Computed values

tetragonal Al3Sc5 (P4/mmm), point defect Sc_Al^{0} (site 1 of 2), Sc-rich limit, 32-atom supercell
functional: DFT-PBEsol
formation energy: 0.33 eV